Computed values

Crystal & Space group & Case & Functional & Remark & Result \\
\hline
Co4FeNi3 & Im-3m & - & DFT (LDA) & - & density of electronic states g(E) within roughly 0.2 eV on either side of the Fermi level 1.740 states/eV per atom; spin polarisation of the electronic states near the Fermi level -67.44 %; largest single-site spin moment (m$_{max}$) 2.469 Bohr magnetons \\
Ir$_{2}$Ni$_{4}$In$_{2}$BC & No. 139 & - & DFT-PBEsol & - & theoretical electronic band gap 0.00 eV \\
CaThBr$_{6}$ & No. 12 & - & PET-MAD-S 1.6+D3(BJ) (machine-learned potential) & - & volume 35.6 A^3/atom \\
ordered Cs$_{0.5}$Rb$_{1.5}$Te & No. 115 & - & DFT (r2SCAN) & - & electron band mass 0.32 m₀ \\
Mg$_{2}$Y$_{3}$Li & No. 123 & - & hybrid DFT (HSE06) & - & lowest q = 0 optical phonon frequency ν$_{opt}$ (minus sign if imaginary) 74.43 cm⁻¹ \\
CdGa$_{2}$O$_{4}$ & No. 111 & under biaxial strain of +2.4% in the (001) plane & DFT (r2SCAN) & - & volume 14.4 A^3/atom \\
Y$_{6}$Co$_{4}$NiPd & No. 139 & uniaxially strained by -2.4% along [100] & DFT (r2SCAN) & - & magnetization M 0.19 μB per atom \\
V$_{4}$CuGa & No. 65 & - & DFT (r2SCAN) & - & density of electronic states g(E) within roughly 0.2 eV on either side of the Fermi level 1.283 states/eV per atom; Drude plasma energy ħω_p averaged over directions 3.689 eV; ρ$_{0λ}$ averaged over transport directions 9.011 10⁻¹⁶ Ω m² \\
Y$_{2}$ScGa$_{6}$ & No. 191 & - & PET-OMAD-S (machine-learned potential) & without LO-TO splitting & ω$_{max}$(Γ) 298 cm⁻¹ \\
ordered Sn$_{0.25}$Si$_{0.25}$Ge$_{0.5}$ & No. 160 & under biaxial strain of +3% in the (0001) plane, other dimensions fixed & AM05 & - & density of electronic states g(E) within roughly 0.2 eV on either side of the Fermi level 0.060 states/eV per atom; strain energy E$_{s}$ 20.19 meV per atom; mean in-plane normal stress in the tension-positive convention 3.952 GPa \\
ordered Pt$_{4}$CuZn$_{0.5}$Hg$_{0.5}$ & No. 139 & - & MACE-MPA-0 (machine-learned potential) & - & shear modulus (VRH average) 59.86 GPa; Hill-averaged Young's modulus 162.9 GPa; single-crystal elastic constant C11 247.1 GPa; single-crystal elastic constant C12 167.7 GPa; single-crystal elastic constant C13 169.0 GPa; single-crystal elastic constant C33 252.7 GPa \\
CsRbLi2S2 & P4mm & - & DFT (LDA) & - & enthalpy of formation -1.35 eV per atom \\
NbVMoO$_{8}$ & No. 8 & - & DFT (LDA) & - & electron band mass 1.08 m₀ \\
clausthalite (PbSe) & - & under biaxial strain of +2.4% in the (110) plane & DFT (LDA) & - & strain energy E$_{s}$ 10.14 meV per atom; mean in-plane normal stress in the tension-positive convention 2.372 GPa \\
Ra4SO3 & C2/m & - & DFT (r2SCAN) & - & direction-averaged hole mass m$_{h}$ (harmonic mean) 1.108 m₀; highest Gamma-point phonon wavenumber of the calculated cell 373.8 cm⁻¹; energy relative to the composition-weighted average of RaO and RaS in their P63/mmc forms 85.60 meV per atom \\
Mg2CuAlSe4 & I-42m & -1.5% biaxial strain in the (100) plane & SOGGA & - & strain energy E$_{s}$ 1.900 meV per atom; mean in-plane normal stress in the tension-positive convention -0.855 GPa \\
Ti$_{6}$GaSi & No. 187 & - & hybrid DFT (HSE06) & - & volume 15.7 A^3/atom \\
ordered Sc$_{0.25}$Ga$_{0.25}$Al$_{0.5}$N & No. 65 & uniaxially strained by +1.5% along [100] & B1WC & - & theoretical electronic band gap 3.33 eV \\
ReWS$_{3}$Se & No. 156 & - & rVV10 & without LO-TO splitting & ω$_{max}$(Γ) 409 cm⁻¹ \\
Co$_{6}$ZnGaGe$_{4}$ & No. 191 & - & PET-OMat-S (machine-learned potential) & - & lowest q = 0 optical phonon frequency ν$_{opt}$ (minus sign if imaginary) 82.62 cm⁻¹ \\
Pb$_{3}$Cd$_{2}$SeTe$_{4}$ & No. 166 & - & DFT (LDA) & - & volume 28.8 A^3/atom \\
TiOsIrIn & No. 216 & - & r²SCAN+rVV10 & - & enthalpy of formation -0.48 eV per atom \\
TiMoSi3C5 & P3m1 & +2% biaxial strain in the (0001) plane, other dimensions held & MS2 & - & density of electronic states g(E) within roughly 0.2 eV on either side of the Fermi level 0.307 states/eV per atom \\
Pt5AlP & P4/mmm & - & rSCAN & doubtful: it includes the strain energy of another functional's geometry & enthalpy of formation -0.65 eV per atom \\